Computed values

Crystal	Space group	Theory	Result
CoSb2F8	C2/m	r2SCAN+U+rVV10	density of states effective mass for electrons 2.3 mₑ; electron effective density of states (Nc) at 300 K 8.9e+19 cm⁻³; energy separation to the next conduction band of the same spin 0.08 eV; energy distance to the bottom of the conduction band of opposite spin 0.15 eV; hole eff. mass 5.9 mₑ; density of states effective mass of holes 5.5 mₑ
SrCo₂(PO₄)₂	P1̄	r2SCAN+U	density of states effective mass for electrons 27 mₑ; electron effective density of states (Nc) at 300 K 3.6e+21 cm⁻³; energy separation to the next conduction band of the same spin 0.00 eV; density of states effective mass of holes 17 mₑ; effective DOS N_v (T = 300 K) 1.7e+21 cm⁻³; energy offset ΔE to the next same-spin valence band 0.01 eV
FrCu2ICl2	P21/m	r2SCAN+rVV10	density of states effective mass for electrons 0.36 mₑ; electron effective density of states (Nc) at 300 K 5.3e+18 cm⁻³; splitting between the lowest and second-lowest conduction bands 1.05 eV; hole eff. mass 3.3 mₑ; density of states effective mass of holes 3.9 mₑ; effective DOS N_v (T = 300 K) 1.9e+20 cm⁻³
FePoBr₆	P1̄	r2SCAN+U+rVV10	density of states effective mass for electrons 2.3 mₑ; electron effective density of states (Nc) at 300 K 8.7e+19 cm⁻³; energy separation to the next conduction band of the same spin 0.01 eV; hole eff. mass 4.9 mₑ; density of states effective mass of holes 4.3 mₑ; effective DOS N_v (T = 300 K) 2.2e+20 cm⁻³
Fr₂Cu₂HfSe₄	C222	r2SCAN+rVV10	density of states effective mass for electrons 0.57 mₑ; electron effective density of states (Nc) at 300 K 1.1e+19 cm⁻³; splitting between the lowest and second-lowest conduction bands 0.50 eV; hole eff. mass 3.3 mₑ; density of states effective mass of holes 5.6 mₑ; effective DOS N_v (T = 300 K) 3.3e+20 cm⁻³
BaLuSi₄N₇	P6₃mc	r2SCAN meta-GGA	density of states effective mass for electrons 0.84 mₑ; electron effective density of states (Nc) at 300 K 1.9e+19 cm⁻³; splitting between the lowest and second-lowest conduction bands 0.00 eV; hole eff. mass 2.0 mₑ; density of states effective mass of holes 5.5 mₑ; effective DOS N_v (T = 300 K) 3.2e+20 cm⁻³
FrFeVF₆	Imma	r2SCAN+U	density of states effective mass for electrons 36 mₑ; electron effective density of states (Nc) at 300 K 5.5e+21 cm⁻³; energy separation to the next conduction band of the same spin 0.00 eV; density of states effective mass of holes 33 mₑ; effective DOS N_v (T = 300 K) 4.7e+21 cm⁻³; energy offset ΔE to the next same-spin valence band 0.00 eV
Y₃SBr₇	P3m1	r2SCAN+rVV10	density of states effective mass for electrons 2.6 mₑ; electron effective density of states (Nc) at 300 K 1.1e+20 cm⁻³; splitting between the lowest and second-lowest conduction bands 0.00 eV; hole eff. mass 2.0 mₑ; density of states effective mass of holes 3.6 mₑ; effective DOS N_v (T = 300 K) 1.7e+20 cm⁻³
CdZn₂O₃	Cc	r2SCAN meta-GGA	density of states effective mass for electrons 0.13 mₑ; electron effective density of states (Nc) at 300 K 1.1e+18 cm⁻³; splitting between the lowest and second-lowest conduction bands 4.54 eV; hole eff. mass 1.7 mₑ; density of states effective mass of holes 2.9 mₑ; effective DOS N_v (T = 300 K) 1.3e+20 cm⁻³
KSrUBr₆	P3̄1c	r2SCAN+U	density of states effective mass for electrons 8.9 mₑ; electron effective density of states (Nc) at 300 K 6.6e+20 cm⁻³; energy separation to the next conduction band of the same spin 0.00 eV; energy distance to the bottom of the conduction band of opposite spin 0.40 eV; density of states effective mass of holes 33 mₑ; effective DOS N_v (T = 300 K) 4.8e+21 cm⁻³
Ca₄ZrN₄	P1̄	r2SCAN meta-GGA	density of states effective mass for electrons 0.47 mₑ; electron effective density of states (Nc) at 300 K 8e+18 cm⁻³; splitting between the lowest and second-lowest conduction bands 0.69 eV; hole eff. mass 3.0 mₑ; density of states effective mass of holes 3.7 mₑ; effective DOS N_v (T = 300 K) 1.8e+20 cm⁻³
CaYCuTe₂S	Cmcm	r2SCAN meta-GGA	density of states effective mass for electrons 0.57 mₑ; electron effective density of states (Nc) at 300 K 1.1e+19 cm⁻³; splitting between the lowest and second-lowest conduction bands 0.46 eV; hole eff. mass 0.62 mₑ; density of states effective mass of holes 0.73 mₑ; effective DOS N_v (T = 300 K) 1.6e+19 cm⁻³
ScHBrCl	P63mc	r2SCAN+rVV10	density of states effective mass for electrons 7.5 mₑ; electron effective density of states (Nc) at 300 K 5.1e+20 cm⁻³; splitting between the lowest and second-lowest conduction bands 0.00 eV; hole eff. mass 1.3 mₑ; density of states effective mass of holes 2.1 mₑ; effective DOS N_v (T = 300 K) 7.7e+19 cm⁻³
KNa2In3Cl6	C2/m	r2SCAN+rVV10	density of states effective mass for electrons 1.9 mₑ; electron effective density of states (Nc) at 300 K 6.6e+19 cm⁻³; splitting between the lowest and second-lowest conduction bands 0.30 eV; hole eff. mass 6.7 mₑ; density of states effective mass of holes 9.0 mₑ; effective DOS N_v (T = 300 K) 6.8e+20 cm⁻³
Cs₃Ti₂Br₉	Cmc2₁	r2SCAN+U+rVV10	density of states effective mass for electrons 3.6 mₑ; electron effective density of states (Nc) at 300 K 1.7e+20 cm⁻³; energy separation to the next conduction band of the same spin 0.00 eV; energy distance to the bottom of the conduction band of opposite spin 0.53 eV; hole eff. mass 11 mₑ; density of states effective mass of holes 6.7 mₑ
ZnScAlS₄	Imma	r2SCAN meta-GGA	density of states effective mass for electrons 0.40 mₑ; electron effective density of states (Nc) at 300 K 6.4e+18 cm⁻³; splitting between the lowest and second-lowest conduction bands 0.71 eV; hole eff. mass 0.63 mₑ; density of states effective mass of holes 0.89 mₑ; effective DOS N_v (T = 300 K) 2.1e+19 cm⁻³